Simulation summary

Ga2O3 in the amorphous phase, O atom (neighbours Ga at 1.83 Å (which has 4 O), Ga at 1.87 Å (4 O), Ga at 1.90 Å (4 O); 2.7 Å from the defect) at interstitial H (charge 0; as a hydroxyl; nearest metals Ga at 2.1 Å, Ga at 2.5 Å, Ga at 2.6 Å, Ga at 3.0 Å and Ga at 3.0 Å) / r2SCAN (remark: not checked against measurements; a learned potential made the glass; it may ionize in a larger cell; this form is never the stable one in HSE06) / isotropic ¹⁷O hyperfine coupling: -106 MHz / principal ¹⁷O hyperfine value (smallest in size): -97.0 MHz / principal ¹⁷O hyperfine value (middle in size): -97.0 MHz / principal ¹⁷O hyperfine value (largest in size): -124 MHz